Simulation summary

strontium calcium yttrium selenide (SrCa$_2$YSe$_4$) (space group #10), neutral Sr self-interstitial, supercell of 32 atoms by r²SCAN+rVV10 → electronic DOS in a window of about ±0.4 eV centered on the Fermi energy 0.315 states/eV per atom